Calculations on Si diffusion along the Σ3 (110) twist grain boundary in bcc Mo with RPBE (remark: the same calculation in r2SCAN missed its lab check) yield a segregation energy referenced to the solute's lowest-energy site in bulk Mo (negative values favor segregation) of -0.13 eV.